r²SCAN run on Cu1 Hf1 Zr2 (#123) finished: lattice constant a = 3.171 Å, lattice constant c = 7.951 Å, density = 8.817 g/cm³, mean distance to the nearest neighbour = 2.928 Å, shortest distance between two atoms = 2.856 Å